Q: What does PBEsol on r²SCAN+rVV10 geometries give for free-standing α-Al<sub>2</sub>O<sub>3</sub> in the corundum structure (R-3c, (11-20) slab, thickness = 6 cation layers) (Miller indices referred to a 4.8 × 4.8 × 13.0 Å cell, 2 H<sub>2</sub>O adsorbed per 36 Å² surface cell on each side) (remark: not checked against measurements)?
A: The total energy minus the energies of α-phase bulk (corundum, R-3c) and isolated H<sub>2</sub>O at 0 K is 74.7 meV per cation.